DFT results

## amorphous SiO2 with 4.1 OH per nm², bis(tert-butylimido)bis(dimethylamido)molybdenum adsorbed on a full inhibitor layer of trimethoxy(propyl)silane (bound by Si(nPr)(OMe)3 + H* → SiC5H13O2* + CH4O; 2.8 per nm²), less one molecule per cell,, 1.45 nm² cell
optB88-vdW//r²SCAN+rVV10 results
remark: not checked against measurements; one patch of a glass that a learned potential made; the slab has a lower form
E_ads of the molecule (negative = bound): -1.36 eV

## Ru(0001) with 1 ML of H in fcc hollow sites, H2 adsorbed, 1.01 nm² cell
r²SCAN+rVV10 results
remark: not checked against measurements
E_ads of the molecule (negative = bound): -0.04 eV

## a-Al₂O₃ with a surface OH coverage of 7.2 per nm², Mo(CO)6 adsorbed on a full inhibitor layer of iodoethane (bound by EtI + H* → C2H5* + HI; 4.5 per nm²), less one molecule per cell,, 1.11 nm² cell
HSE06-D3(BJ)//r²SCAN+rVV10 results
remark: not checked against measurements; one patch of a glass that a learned potential made; the slab has a lower form
E_ads of the molecule (negative = bound): -0.61 eV

## bare W(110) slab, MoO2Cl2 adsorbed on a full inhibitor layer of bis(dimethylamino)dimethylsilane (bound by SiMe2(NMe2)2 → SiC4H12N* + C2H6N*; 1.3 per nm²), 1.48 nm² cell
r²SCAN+rVV10 results
remark: not checked against measurements
E_ads of the molecule (negative = bound): -3.56 eV

## bare TiSi₂(001) in the C54 phase, Hf(NO3)4 adsorbed, 1.57 nm² cell
optB88-vdW//r²SCAN+rVV10 results
remark: not checked against measurements; a lower, reacted state exists; a structure isn't fully relaxed; includes a rearrangement of the surface; its electronic state is in doubt; the slab has a lower form
E_ads of the molecule (negative = bound): -3.95 eV

## amorphous Si3N4 with 4.3 NH2 and 4.3 NH per nm², tetraisopropoxohafnium adsorbed, 2.33 nm² cell
r²SCAN+rVV10 results
remark: not checked against measurements; one patch of a glass that a learned potential made; the slab has a lower form
E_ads of the molecule (negative = bound): -2.09 eV

## bare TiN(100) surface, tricarbonyl(2,3-dimethylbutadiene)ruthenium adsorbed on a full inhibitor layer of butanal (bound by butanal → C4H7O* + ½ H2; 5.6 per nm²), less one molecule per cell,, 1.78 nm² cell
rev-vdW-DF2//r²SCAN+rVV10 results
remark: not checked against measurements; its electronic state is in doubt
E_ads of the molecule (negative = bound): -0.46 eV